Calculated properties

the gas-phase ion-pair formation e⁻ + Zr(vinyl)(OMe)3 → Zr(OMe)3⁺ + C2H3⁻ + e⁻ / ωB97M-V//ωB97X-D3(BJ) (remark: not checked against measurements) / reaction threshold energy from thermochemistry at 0 K 8.62 eV
formation of the SiFBr2⁺/Br⁻ ion pair in electron collisions with free SiFBr3 molecules / r2SCAN-D4//ωB97X-D3(BJ) (remark: not checked against measurements) / reaction threshold energy from thermochemistry at 0 K 8.54 eV
reaction PbOF(g) + e⁻ → PbF⁻(g) + O(g) / CCSD(T)//ωB97X-D3(BJ) (remark: not checked against measurements) / reaction threshold energy from thermochemistry at 0 K 1.70 eV
gas-phase dissociative ionization e⁻ + InEt2Cl → InEt2 + Cl⁺ + 2 e⁻ / PBE0-D3(BJ)//ωB97X-D3(BJ) (remark: not checked against measurements) / reaction threshold energy from thermochemistry at 0 K 17.27 eV
electron-induced dipolar dissociation of gaseous Si(OH)4 into Si(OH)3⁺ and OH⁻ / B2GP-PLYP-D3(BJ)//ωB97X-D3(BJ) (remark: not checked against measurements) / reaction threshold energy from thermochemistry at 0 K 10.76 eV
reaction RuI2(CO)3(g) + e⁻ → RuI2(CO)2⁻(g) + CO(g) / PBE0-D3(BJ)//ωB97X-D3(BJ) (remark: not checked against measurements) / reaction threshold energy from thermochemistry at 0 K -1.78 eV
gas-phase dissociative ionization e⁻ + Si(iBu)Cl2 → SiCl2⁺ + iBu + 2 e⁻ / B2GP-PLYP-D3(BJ)//ωB97X-D3(BJ) (remark: not checked against measurements) / reaction threshold energy from thermochemistry at 0 K 11.48 eV
the gas-phase dissociative electron attachment e⁻ + [GaBr3]2 → GaBr3⁻ + GaBr3 / B2GP-PLYP-D3(BJ)//ωB97X-D3(BJ) (remark: not checked against measurements) / reaction threshold energy from thermochemistry at 0 K -0.93 eV
reaction Ru(CO)4(N2)(g) + e⁻ → Ru(CO)4⁻(g) + N2(g) / PBE0-D3(BJ)//ωB97X-D3(BJ) (remark: not checked against measurements) / reaction threshold energy from thermochemistry at 0 K -1.56 eV
gas-phase reaction e + CrCl4 → CrCl3 + Cl⁺ + 2e / B2GP-PLYP-D3(BJ)//ωB97X-D3(BJ) (remark: not checked against measurements) / reaction threshold energy from thermochemistry at 0 K 15.67 eV
gas-phase ion-pair formation e⁻ + GaCl2(OSiMe3) → GaCl2⁻ + OSiMe3⁺ (rearranged) + e⁻ / r2SCAN-D4//ωB97X-D3(BJ) (remark: not checked against measurements) / reaction threshold energy from thermochemistry at 0 K 7.41 eV
electron-impact dissociative attachment of TaF5(NH3) gas forming TaF4(NH3) and F⁻ / r2SCAN-D4//ωB97X-D3(BJ) (remark: not checked against measurements) / reaction threshold energy from thermochemistry at 0 K 3.14 eV
the gas-phase dissociative electron attachment e⁻ + GeO(OH) → Ge(OH) + O⁻ / ωB97M-V//ωB97X-D3(BJ) (remark: not checked against measurements) / reaction threshold energy from thermochemistry at 0 K 2.56 eV
electron-impact dissociative attachment of RuH2(PF3)4 gas forming RuH(PF3)4 and H⁻ / r2SCAN-D4//ωB97X-D3(BJ) (remark: not checked against measurements) / reaction threshold energy from thermochemistry at 0 K 2.43 eV
gas-phase dissociative electron attachment e⁻ + SbEtCl2 → SbEtCl⁻ + Cl / B2GP-PLYP-D3(BJ)//ωB97X-D3(BJ) (remark: not checked against measurements) / reaction threshold energy from thermochemistry at 0 K 2.05 eV
gas-phase DEA channel HfF(OH)3 + e⁻ → HfF(OH)2 + OH⁻ / B2GP-PLYP-D3(BJ)//ωB97X-D3(BJ) (remark: not checked against measurements) / reaction threshold energy from thermochemistry at 0 K 3.97 eV
gas-phase dissociative electron attachment e⁻ + InMe(O2CH) → In(O2CH)⁻ + CH3 / B2GP-PLYP-D3(BJ)//ωB97X-D3(BJ) (remark: not checked against measurements) / reaction threshold energy from thermochemistry at 0 K 0.33 eV
the gas-phase dissociative ionization e⁻ + Hf(OMe)3(SMe) → Hf(OMe)2(SMe)⁺ + OCH3 + 2 e⁻ / ωB97M-V//ωB97X-D3(BJ) (remark: not checked against measurements) / reaction threshold energy from thermochemistry at 0 K 11.23 eV
gas-phase dissociative electron attachment e⁻ + Mg(NH2)(OiPr) → Mg(OiPr) + NH2⁻ / PBE0-D3(BJ)//ωB97X-D3(BJ) (remark: not checked against measurements) / reaction threshold energy from thermochemistry at 0 K 2.78 eV
the gas-phase dissociative electron attachment e⁻ + RuCpH(CO)2 → RuCpH(CO)⁻ + CO / B2GP-PLYP-D3(BJ)//ωB97X-D3(BJ) (remark: not checked against measurements) / reaction threshold energy from thermochemistry at 0 K 1.13 eV
gas-phase dissociative ionization e⁻ + ZnMeI → ZnMe + I⁺ + 2 e⁻ / CCSD(T)//ωB97X-D3(BJ) (remark: not checked against measurements) / reaction threshold energy from thermochemistry at 0 K 13.76 eV
electron-impact cracking of SnCl2(C2H4) gas to SnCl(C2H4)⁺ + Cl + 2e⁻ / CCSD(T)//ωB97X-D3(BJ) (remark: not checked against measurements) / reaction threshold energy from thermochemistry at 0 K 10.51 eV
electron-impact cracking of AlH(PH3) gas to Al(PH3)⁺ + H + 2e⁻ / r2SCAN-D4//ωB97X-D3(BJ) (remark: not checked against measurements) / reaction threshold energy from thermochemistry at 0 K 8.48 eV
gas-phase ion-pair formation e⁻ + SbCl2(NMe2) → SbCl(NMe2)⁺ + Cl⁻ + e⁻ / B2GP-PLYP-D3(BJ)//ωB97X-D3(BJ) (remark: not checked against measurements) / reaction threshold energy from thermochemistry at 0 K 6.66 eV
gas-phase dissociative electron attachment e⁻ + Ti(NMe2)2(OH) → Ti(NMe2)2⁻ + OH / PBE0-D3(BJ)//ωB97X-D3(BJ) (remark: not checked against measurements) / reaction threshold energy from thermochemistry at 0 K 4.85 eV
gas-phase dissociative ionization e⁻ + Ir(iPr-amd)(CO) → Ir(iPr-amd) + CO⁺ + 2 e⁻, iPr-amd: N,N'-diisopropylacetamidinato / PBE0-D3(BJ)//ωB97X-D3(BJ) (remark: not checked against measurements) / reaction threshold energy from thermochemistry at 0 K 17.37 eV
the gas-phase dissociative ionization e⁻ + InH → In⁺ + H + 2 e⁻ / r2SCAN-D4//ωB97X-D3(BJ) (remark: not checked against measurements) / reaction threshold energy from thermochemistry at 0 K 8.33 eV
gas-phase dissociative electron attachment e⁻ + GeCl3(NMe2) → GeCl3⁻ + NMe2 / PBE0-D3(BJ)//ωB97X-D3(BJ) (remark: not checked against measurements) / reaction threshold energy from thermochemistry at 0 K -0.83 eV
reaction RuHCl2(g) + e⁻ → RuHCl⁻(g) + Cl(g) / PBE0-D3(BJ)//ωB97X-D3(BJ) (remark: not checked against measurements) / reaction threshold energy from thermochemistry at 0 K 1.78 eV
the gas-phase dissociative ionization e⁻ + VOBr2 → VOBr⁺ + Br + 2 e⁻ / B2GP-PLYP-D3(BJ)//ωB97X-D3(BJ) (remark: not checked against measurements) / reaction threshold energy from thermochemistry at 0 K 12.06 eV
gas-phase EI fragmentation Si2Cl6 + e⁻ → [SiCl3]⁺ + SiCl3 + 2e⁻ / r2SCAN-D4//ωB97X-D3(BJ) (remark: not checked against measurements) / reaction threshold energy from thermochemistry at 0 K 10.98 eV
gas-phase dissociative electron attachment e⁻ + GaCl2(SMe) → GaCl2⁻ + SMe / ωB97M-V//ωB97X-D3(BJ) (remark: not checked against measurements) / reaction threshold energy from thermochemistry at 0 K 0.13 eV